DFT results

Compound & Symmetry & Case & Theory & Remark & Result \\
\hline
gas-phase reaction ReCp(CO)2(py) → ReCp(CO)(py) + CO & - & py: pyridine & a collision-limit estimate on r2SCAN-D4//PBE0-D3(BJ) & not checked against measurements; a ground state's spin is unsure & common logarithm of an upper bound on the high-pressure-limit rate constant in s⁻¹ at 200 °C -14.7; common logarithm of an upper bound on the high-pressure-limit rate constant in s⁻¹ at 300 °C -9.0; common logarithm of an upper bound on the high-pressure-limit rate constant in s⁻¹ at 400 °C -4.9 \\
reaction NbF$_{5}$(OH$_{2}$)(g) + e⁻ → NbF$_{5}$(g) + H$_{2}$O⁺(g) + 2e⁻ & - & - & r2SCAN-D4//ωB97X-D3(BJ) & not checked against measurements & thermodynamic threshold (T = 0 K) 13.14 eV \\
wurtzite-structure Al$_{0.75}$Sc$_{0.25}$N containing 2.08 at.% calcium and 2.08 at.% zirconium relative to total cations & - & stress-free, one quasi-random Al34Sc12ZrCaN48 cell, single domain & LDA & the same calculation in r2SCAN+rVV10 missed its lab check & d33 20.4 pm/V; d31 -7.6 pm/V; d15 -3.3 pm/V; effective piezoelectric coefficient d33,f of a clamped film along c 11.11 pm/V \\
clean GaN(10$\bar{1}$0) & - & etch step (*N)2(*NH)GaCl → the surface without it + GaCl(g) (GaCl leaving; once the site has reacted with 1 HCl), 0.99 nm² cell & r2SCAN+rVV10 & - & zero-point correction to the reaction energy (to the separated products) -0.12 eV \\
alpha-aluminum oxide & #167 & silicon–vacancy complex (Si$_{Al}$–V$_{Al}$), charge -2, C3 symmetry & HSE06 at r2SCAN's lattice & - & ⟨d(Si–O)⟩ over 3 O neighbors of the defect Si 1.770 Å \\
4H-silicon carbide & #186 & hydrogen–nitrogen complex (H$_{i}$–N$_{i}$), 4H polytype, charge +1, spin 1/2, about Cs symmetry, nucleus: Si with 4 C at 1.84 to 1.88 Å, 2.65 Å from the atom with the most spin, mean of 2 alike & DD-PBE0 on HSE06 geometries & - & atomic spin population (Voronoi partitioning) 0.050 electrons \\
an isolated pair of neutral Li and W atoms & - & lowest electronic state found, relative to the separate atoms & scalar-relativistic ωB97M-V & not checked against measurements & interaction potential at an internuclear distance of 0.4 Å 696.5 eV; interaction potential at an internuclear distance of 0.45 Å 499.6 eV; interaction potential at an internuclear distance of 0.5 Å 365.0 eV; interaction potential at an internuclear distance of 0.6 Å 205.6 eV \\
gas-phase dissociative ionization e⁻ + Mg(iPr)Cl → Mg(iPr) + Cl⁺ + 2 e⁻ & - & - & B2GP-PLYP-D3(BJ)//ωB97X-D3(BJ) & not checked against measurements & thermodynamic threshold (T = 0 K) 17.66 eV \\
clean W(110) & - & reaction SiH3* → SiH2* + H* (further dissociation; following SiH4 → SiH3* + H*; the grafted Si is bonded to three W of the surface), 1.13 nm² cell & RPBE//r2SCAN+rVV10 & not checked against measurements & activation energy E$_{a}$ 0.04 eV; reverse barrier 0.40 eV \\
pristine TiN(100) & - & surface Ti atom (bonded to 5 N, and to 2 C of the adsorbate; 0.4 Å above the adsorbate-free surface's top heavy atom) beside intact adsorbed 3-hexyne, coverage 0.86 per nm² & r2SCAN ΔSCF on r2SCAN+rVV10 geometries & its lab check passed, but had no case like this; a bond of the surface opens & Ti 2p3/2 binding energy shift relative to the substrate peak 0.06 eV; initial-state term of ΔE$_{B}$(Ti 2p3/2) relative to the substrate line -0.52 eV; Ti 2p3/2 XPS shift due to final-state effects, measured from the substrate's own peak 0.58 eV \\
amorphous SiO2 with 4.1 Si-CH3 per nm² & - & etch step (*O)2Si(CH3)2 + HCl(g) → (*O)SiCl(CH3)2 + *OH (HCl breaking the Si-O back bond), at the Si that starts bonded to O at 1.64, O at 1.65, C at 1.84 and C at 1.85 Å, whose 1.65 Å bond breaks, 1.45 nm² cell & HSE06-D3(BJ)//r2SCAN+rVV10 & r2SCAN+rVV10 missed its lab check on barriers; may include the release of crowding strain; one patch of a glass that a learned potential made; one site of one small amorphous model & activation barrier relative to the adsorbed reactants 1.41 eV; relative TS energy (separated reactants = 0) 1.08 eV; reverse barrier 0.75 eV \\
a free-standing (112) film of 8 cation layers cut from tetragonal (P42/nmc) ZrO2 & - & indexed on a 3.6 × 3.6 × 5.2 Å cell, with 2 × (O replaced by 2 F) on each face per 37 Å² cell & r2SCAN+rVV10 & not checked against measurements & mean effective coordination number CN_eff for cation plane 1 from the top surface and its counterpart from the bottom surface 5.2; mean effective coordination number CN_eff for cation plane 2 from the top surface and its counterpart from the bottom surface 6.7; mean effective coordination number CN_eff for cation plane 3 from the top surface and its counterpart from the bottom surface 6.05; mean effective coordination number CN_eff for cation plane 4 from the top surface and its counterpart from the bottom surface 6.3 \\